Simulation summary

Fe3Rh2Ga (Immm), double counting: fixed, kelvin: 600 by r2SCAN+DMFT at 600 K with a fixed double counting, paramagnetic → charge gap of the paramagnetic DMFT solution 0.0 eV, maximum persistent local moment μ_loc (one Cartesian component, paramagnetic DMFT) 2.68 μB, largest equal-time local moment along one axis in DMFT 2.88 μB
LaNi4Ru (Cmmm), double counting: fixed, kelvin: 600 by r2SCAN+DMFT at 600 K with a fixed double counting, paramagnetic → charge gap of the paramagnetic DMFT solution 0.0 eV
Co4IrPt4 (Cmcm), double counting: fixed, kelvin: 600 by r2SCAN+DMFT at 600 K with a fixed double counting, paramagnetic → charge gap of the paramagnetic DMFT solution 0.0 eV
CoNi2 (P-3m1), j: 1.2, double counting: fixed, kelvin: 600 by r2SCAN+DMFT at 600 K with J = 1.2 eV and a fixed double counting, paramagnetic → charge gap of the paramagnetic DMFT solution 0.0 eV, maximum persistent local moment μ_loc (one Cartesian component, paramagnetic DMFT) 1.05 μB, largest equal-time local moment along one axis in DMFT 1.72 μB
TiFeSi2 (Pbam), double counting: fixed, kelvin: 600 by r2SCAN+DMFT at 600 K with a fixed double counting, paramagnetic → charge gap of the paramagnetic DMFT solution 0.0 eV, mass renormalisation factor within DMFT 1.30, γ_DMFT per f.u. 8.1 mJ/(mol K²), maximum persistent local moment μ_loc (one Cartesian component, paramagnetic DMFT) 0.30 μB, largest equal-time local moment along one axis in DMFT 1.67 μB
NaFe12As6 (P-31m), double counting: fixed, kelvin: 600 by r2SCAN+DMFT at 600 K with a fixed double counting, paramagnetic → charge gap of the paramagnetic DMFT solution 0.0 eV
MnScN (P4/nmm), double counting: fixed, kelvin: 600 by r2SCAN+DMFT at 600 K with a fixed double counting, paramagnetic → charge gap of the paramagnetic DMFT solution 0.0 eV, maximum persistent local moment μ_loc (one Cartesian component, paramagnetic DMFT) 2.83 μB, largest equal-time local moment along one axis in DMFT 3.21 μB
VO (Pmmn), double counting: following, kelvin: 600 by r2SCAN+DMFT at 600 K, paramagnetic → charge gap of the paramagnetic DMFT solution 2.5 eV, maximum persistent local moment μ_loc (one Cartesian component, paramagnetic DMFT) 2.86 μB, largest equal-time local moment along one axis in DMFT 2.94 μB